Calculated properties

According to DFT (PBEsol), the (110) face of chalcopyrite silver indium selenide (space group I-42d) (d_slab = 8.8 Å) has an electron affinity of 4.41 eV.

According to DFT (PBE), Ge3N4 (germanium nitride) (space group I-43d) has a lattice constant a of 6.878 Å.

At the DFT (PBE) level, O_B (site 1 of 2) in ZrAlB4 (space group Pmmm) (1-in-16 replacement) shows a lattice constant a of 3.129 Å, a lattice constant b of 3.450 Å, a lattice constant c of 5.414 Å, a mean distance from the doped site to its 3 nearest neighbours of 1.813 Å and a change in volume per atom of 3.041 %.

At the DFT (PBEsol) level, neutral H_i in InGa2Al3N6 (space group P3m1) (36-atom supercell, elemental reference states) shows a formation energy of 1.66 eV.

At the PBE+D3(BJ) level, a neutral Se vacancy in Hf3S5Se (space group P3m1) (36-atom cell) shows a mean outward shift of the defect site's first shell of neighbours of 0.045 Å and a largest shift of a host atom of 0.046 Å.

According to HSE06@PBE, the (100) face of Pb4S2SeTe (space group C2/m) (d_slab = 7.0 Å) has an electron affinity of 4.61 eV.

Measurements on bulk MgO (rock-salt, Fm-3m) find a band gap of 7.8 eV (approximate). According to HSE06@PBE, the (001) face of MgO (magnesium oxide) (d_slab = 8.5 Å) has a calculated band gap of 5.08 eV.

According to HSE06 hybrid DFT, an ultrathin sheet of HfSn2S3Se3 (remark: doubtful: it includes the strain energy of another functional's geometry) has an energy of mixing from SnSSe and HfSSe as such sheets of 15.77 meV/atom.

At the DFT-LDA level, N_O in BaPbAlTaO6 (space group I-4m2) (1-in-18 replacement) shows a net spin moment of the cell of 0.981 μB and a largest spin moment on one atom of 0.689 μB.

According to DFT (PBEsol), the (100) face of LaYV2O8 (space group I-4m2) (d_slab = 3.6 Å) has a mean distance to the nearest neighbour of 1.808 Å, a distance between the film's outermost nuclei of 2.535 Å and a shortest distance between two atoms of 1.681 Å.

In experiments on CsCl (Pm-3m), the ionisation energy is 7.71 eV (photoelectric threshold). At the WC level, the (110) face of B2 cesium chloride (d_slab = 8.6 Å) shows an ionization energy of 5.37 eV.

According to DFT-LDA, a (110) film of Au2Al (about 9 Å thick, with Be for the outermost Al) has a calculated band gap of 0.00 eV.

At the r2SCAN meta-GGA level, a neutral Zr vacancy (5-fold site) in Zr2TaNb5N5 (space group Pmm2) (26-atom cell, from the pure elements) shows a formation energy of 3.09 eV.

At the DFT-LDA level, LaAgAl3 (space group I4mm) (remark: doubtful: it includes the strain energy of another functional's geometry) shows a formation energy of -0.45 eV per atom.

According to r2SCAN meta-GGA, a (11-20) surface slab of MnSb (manganese antimonide) (thickness ≈ 8 Å, Pt substituted for the outermost Mn) has a density of states within about 0.2 eV of the Fermi level of 0.483 states/eV per atom, a spin polarisation near the Fermi level of -7.59 % and a largest spin moment on one atom of 3.340 μB.

At the PET-OMAD-S (machine-learned potential) level, the (100) surface of orthorhombic PtSi (space group Pnma) (8.4 Å film) shows a surface energy of 1.66 J/m².

In experiments on GaAs (F-43m), the surface energy is 0.73 J/m² (single crystal, (110) face, indentation bend fracture). At the DFT-LDA level, the (001) surface of SC16 GaAs (space group Pa-3) (10.6 Å film) (remark: doubtful: it includes the strain energy of another functional's geometry) shows a surface energy of 0.68 J/m².

According to WC, neutral V_Sn (site 2 of 2) in Sn3SiO8 (space group Immm) (36-atom supercell, elemental reference states) (remark: doubtful: it includes the strain energy of another functional's geometry) has a formation energy of 9.99 eV.

According to MACE-MPA-0 (machine-learned potential), Sn2Pb3Ge5 (space group C2) has a volume of 30.7 Å³ per atom.

At the DFT (PBEsol) level, the (100) face of Bi2OSe2 (space group P4/nmm) (d_slab = 8.1 Å) shows a surface energy of 0.39 J/m².

According to r2SCAN meta-GGA, S_C in Hf2CSn MAX phase (1-in-8 replacement) has a lattice constant a of 3.339 Å, a lattice constant c of 14.55 Å, a mean distance from the doped site to its 6 nearest neighbours of 2.442 Å and a change in volume per atom of 1.660 %.

At the DFT (PBEsol) level, a (001) surface slab of TaC (tantalum carbide) (~11 Å thick) shows a density of states within about 0.2 eV of the Fermi level of 0.349 states/eV per atom.

At the DFT (PBE) level, Ta3NbO10 (space group Pm) shows a bulk modulus of 20 GPa.

At the rev-vdW-DF2 level, Y_Lu in LuH2 (lutetium dihydride) (space group I4/mmm) (-2% (001) epitaxial strain, dopant fraction 1/8) shows a density of states within about 0.4 eV of the Fermi level of 0.196 states/eV per atom.

According to PET-OMat-S (machine-learned potential), MnV3Fe4Co4Si4 (space group P-43m) has a formation energy of -0.46 eV per atom.

According to r2SCAN meta-GGA, the (001) face of Li (lithium) (space group Fm-3m) (d_slab = 8.6 Å) (remark: doubtful: it includes the strain energy of another functional's geometry) has a surface energy of 0.49 J/m².

At the r2SCAN meta-GGA level, the (10-10) face of RuAl2 (space group P-3m1) (d_slab = 14.8 Å) shows a work function of 4.33 eV.

At the MACE-MPA-0 (machine-learned potential) level, the (11-20) face of NiTeSe (space group P3m1) (d_slab = 9.2 Å) shows a surface energy of 0.58 J/m².

At the DFT (PBE) level, the (11-20) face of CoNiCu (space group P3m1) (d_slab = 6.3 Å) shows a work function of 4.43 eV.

At the DFT (PBEsol) level, the (100) face of TiGeO4 (space group Pmn21) (d_slab = 7.3 Å) shows an ionization energy of 6.11 eV.

According to DFT (PBEsol), the (100) face of BiInO3 (bismuth indate) (space group Pnma) (d_slab = 12.2 Å) has a calculated band gap of 1.76 eV.

In experiments on AlAs (F-43m), the electron affinity is 3.5 eV (300 K). According to DFT (PBEsol), the (110) face of AlAs (aluminum arsenide) (d_slab = 6.0 Å) has an electron affinity of 5.15 eV.